DFT results

Formula & Symmetry & System & Method & Remark & Result \\
\hline
Ti2TaMoSi4 & Pmm2 & - & SevenNet-l3i5 (machine-learned potential) & without LO-TO splitting & highest Γ-point phonon frequency 401 1/cm \\
SnZrWSe6 & P3m1 & at 2 GPa & rev-vdW-DF2 & - & mean atomic volume 22.7 Å^3/atom \\
Ge$_3$Sn & Fm$\bar{3}$m & - & rSCAN & - & DOS near E$_F$ (about ±0.2 eV) 0.568 states/eV per atom; mean Fermi velocity ⟨v$_F$⟩ 11.40 10⁵ m/s \\
TaSiC$_2$ & P3m1 & - & DFT (PBEsol) & - & formation energy from the elements 0.06 eV atom⁻¹ \\
Y$_2$Hf$_3$C$_4$P & R3m & - & PET-MAD-S 1.6 (machine-learned potential) & - & formation energy from the elements -0.92 eV atom⁻¹ \\
TiTa$_2$NbCo$_8$ & P3m1 & - & revTPSS & doubtful & mean atomic volume 12.2 Å^3/atom \\
W$_3$Mo$_5$N$_8$ & C2/m & - & DFT (PBEsol) & doubtful: it includes the strain energy of another functional's geometry & energy relative to the Cm ordering -3.253 meV per atom \\
HgCdTe$_2$ & R3m & - & DFT (PBE) & - & energy relative to the P$\bar{4}$m2 ordering -0.792 meV per atom \\
barium germanate & P2$_1$2$_1$2$_1$ & - & DFT (PBEsol) & - & mean atomic volume 16.7 Å^3/atom \\
anti-Ruddlesden-Popper Sr4Sb2O & I4/mmm & - & DFT (PBEsol) & - & electron band mass 0.20 m₀ \\
Ti$_2$V & P$\bar{6}$m2 & - & DFT (PBEsol) & - & formation energy from the elements 0.09 eV atom⁻¹ \\
GeSiO4 & Cmmm & -1.2% uniaxial strain along [100] & DFT (PBE) & - & static dielectric constant 13.1 \\
Sn7Si & P3m1 & +0.75% biaxial strain in the (0001) plane & r2SCAN meta-GGA & - & calculated energy band gap 0.00 eV \\
Fe$_2$PtNi & Pmmm & biaxial ε$_∥$ = +1%, (001) plane & SevenNet-0 (machine-learned potential) & - & energy relative to the unstrained structure 1.591 meV per atom; average in-plane stress (σ$_{xx}$ + σ$_{yy}$)/2 (tensile > 0) 2.066 GPa \\
Al$_3$GaAs$_4$ & P$\bar{4}$3m & biaxial ε$_∥$ = +3%, (111) plane & GFN1-xTB (tight binding) & - & energy relative to the unstrained structure 14.30 meV per atom; average in-plane stress (σ$_{xx}$ + σ$_{yy}$)/2 (tensile > 0) 3.217 GPa \\
PtNi$_3$GeSi & P3m1 & - & DFT (PBEsol) & - & formation energy from the elements -0.43 eV atom⁻¹ \\